Computed values

[DD-RSH-CAM] wurtzite BeO [P63mc], Pd on Be's site (remark: this charge state isn't settled): distance from the Pd atom to its nearest neighbour, Be (charge -4) = 2.17 Å, displacement of the Pd atom from the lattice site (charge -4) = 0.04 Å